Calculated properties

CrN (space group #139) (+2% (110) biaxial strain, out-of-plane dimension fixed) was studied in DFT-r2SCAN, where its average DOS within approximately ±0.4 eV of the Fermi level equals 0.129 states/eV per atom, its max. atomic spin moment ms equals 2.703 μB, its strain-induced change in total energy equals 15.38 meV per atom and its average in-plane stress (σxx + σyy)/2 (tensile > 0) equals 13.04 GPa. As measured, unstrained CrN (NaCl type) has an ordered moment of 2.4 μB (for Cr, low temperature, neutron diffraction).
Within DFT-PBEsol, beta-AgGaO2 (biaxially strained by -1% in the (100) plane) (remark: doubtful: the gap is so narrow that the bands may be inverted) is found to have a conduction-band effective mass of 0.26 m₀.
Within DFT (LDA), AgLi2PSe4 (space group I-42m) is found to have a ΔHf of -0.52 eV/atom.
In2Nb5Sn (space group #139) was studied in SevenNet-l3i5 (machine-learned potential), where its C11 equals 143.5 GPa, its C12 equals 150.3 GPa, its C13 equals 122.6 GPa, its C33 equals 187.5 GPa and its C44 equals 33.20 GPa.
Ta3Sb2 (space group R-3m) (on the lattice of V3Sb2) was studied in DFT-PBEsol, where its average DOS within approximately ±0.2 eV of the Fermi level equals 0.640 states/eV per atom.
SiS2 (space group C2221) was studied in rev-vdW-DF2, where its computed direct gap Eg,dir equals 2.561 eV.
CaCoGe (space group P4/nmm) was studied in DFT-HSE06, where its lowest Γ-point phonon frequency excluding acoustic modes (imaginary reported as negative) equals 143.8 1/cm.
Within optB88-vdW, ordered NiGe0.5Si0.5 (space group #26) (under uniaxial strain of +1.6% in the [100] direction) (remark: doubtful: the k-mesh, or the interpolation on it, may be too coarse) is found to have an average DOS within approximately ±0.2 eV of the Fermi level of 0.283 states/eV per atom.
Within DFT-r2SCAN, ordered Ba0.75Ca0.25TaIr (space group #107) is found to have a crystal density of 10.05 g/cm³, a mean nearest-neighbor separation of 2.881 Å, an a of 6.410 Å, a c-axis length of 15.64 Å and a ⟨d⟩ from the Ca site to its 14 NNs of 3.652 Å.
Within DFT-PBEsol, CdPbTe2 (space group #115) is found to have an atomic volume of 39.9 Å³/atom.
Within r²SCAN+SOC, Al4Pd5Y (space group #123) (under uniaxial strain of -0.75% in the [100] direction) is found to have an atomic volume of 15.4 Å³/atom.
In3La2Pd4Si (space group #115) was studied in SevenNet-0 (machine-learned potential) (remark: without LO-TO splitting), where its highest phonon wavenumber at q = 0 (without LO–TO splitting) equals 215 1/cm.
Within DFT-PBEsol, CuIn2NiRh (space group #156) (3 GPa) is found to have a computed E_gap of 0.00 eV.
CO2-I (4 GPa) was studied in rVV10, where its lowest Γ-point phonon frequency excluding acoustic modes (imaginary reported as negative) equals 104.4 1/cm.
C6H7NO3 (space group #11) (3 GPa) was studied in r²SCAN+rVV10, where its conduction-band effective mass equals 2.53 m₀.
GeMoSiTaTi2 (space group #6) was studied in DFT-r2SCAN, where its minimum first-shell coordination distance d_min of Ta equals 2.612 Å and its maximum distance from Ta to its first-shell neighbors equals 2.699 Å.
AlAsHNa (space group #186) was studied in LDA (VWN), where its computed direct gap Eg,dir equals 2.262 eV.
PuS (space group #194) (relaxed from the NiAs structure type) was studied in DFT-PBEsol, where its crystal density equals 10.64 g/cm³, its mean nearest-neighbor separation equals 2.785 Å, its a equals 3.853 Å, its c-axis length equals 6.706 Å and its minimum nearest-neighbour distance for Pu equals 2.785 Å. In experiments on PuS (NaCl type, Fm-3m), the density is 10.6 g/cm³ (from X-ray cell).
PdPtTa6 (space group #200) (under uniaxial strain of +1.6% in the [111] direction) was studied in SevenNet-0 (machine-learned potential), where its atomic volume equals 17.6 Å³/atom.
MgHfPtZn (space group P42/mmc) (+1.2% biaxial strain in the (001) plane) was studied in LDA (VWN), where its average DOS within approximately ±0.2 eV of the Fermi level equals 0.469 states/eV per atom.
C5H9NO6S (space group P-1) was studied in DD-r²SCANH, where its computed direct gap Eg,dir equals 6.904 eV.
BiErZr (space group #129) (3 GPa) was studied in DFT-r2SCAN, where its spin polarization near the Fermi level equals -67.38 % and its max. atomic spin moment ms equals 2.546 μB.
CoCu5Ru2 (space group #156) was studied in DFT-r2SCAN, where its atomic volume equals 12.2 Å³/atom.
AgMoPd2 (space group #123) (16 GPa) was studied in DFT-r2SCAN, where its net magnetic moment μ equals 0.78 Bohr magnetons per atom.
Ni2Si2TiW (space group #11) (2.5 GPa) was studied in DFT-r2SCAN, where its computed E_gap equals 0.00 eV.
Within DFT-PBEsol, UPt2Sn (space group P63/mmc) (+2.4% biaxial strain in the (0001) plane, other dimensions held) is found to have a mean nearest-neighbor separation of 2.813 Å, a minimum first-shell coordination distance d_min of Pt of 2.798 Å and a maximum distance from Pt to its first-shell neighbors of 2.843 Å.
Within DFT-HSE06, Al6AsSb5 (space group #25) is found to have a computed E_gap of 1.52 eV.
L12 Co3Ta (space group #221) ([001], [110] shear strain component = +2.25%) was studied in rSCAN, where its computed E_gap equals 0.00 eV.
Ba3BiO (space group Pm-3m) (+2% biaxial strain in the (111) plane, other dimensions held) was studied in DFT-r2SCAN, where its mean nearest-neighbor separation equals 2.982 Å, its minimum first-shell coordination distance d_min of O equals 2.758 Å and its maximum distance from O to its first-shell neighbors equals 2.758 Å.
Within PET-OMat-S (machine-learned potential), AuNi2VS4 (space group P-42m) is found to have a G_VRH of 19.14 GPa, a Young's modulus E in the Hill approximation of 50.09 GPa, a C11 of 89.73 GPa, a C12 of 18.44 GPa, a C13 of 22.90 GPa and a C33 of 84.71 GPa.
CS2 (space group Cmce) (at 2 GPa) was studied in r²SCAN+D3(BJ), where its atomic volume equals 21.7 Å³/atom.
ordered GeS1.5Se0.5 (space group #6) was studied in rev-vdW-DF2, where its incompressibility equals 39 GPa.